Q: What does r2SCAN+rVV10 shifted to the HSE06 gap give for C13H9NO2 in P21?
A: The index of refraction along c at a wavelength of 589 nm is 1.89, the refractive index n along [010] at λ = 589 nm is 1.97 and the refractive index at 589 nm normal to the bc plane is 2.37.

Q: What does HSE06 give for TlFeNpO₆ in P-31c?
A: The calculated band-gap energy is 2.53 eV.

Q: What does r2SCAN give for MoPd4Au in Pmmm?
A: The first-neighbor distance r(Pd–Pd) is 2.65 Å, the dNN(Mo–Pd) is 2.66 Å and the first-neighbor distance r(Au–Au) is 2.78 Å.

Task: estimate the r2SCAN result for Li₂BaV₂O₇ in R32.
Answer: E_above_hull 54 meV per atom, energy of cohesion 5.59 eV/atom and crystallographic density Dx 2.87 g cm⁻³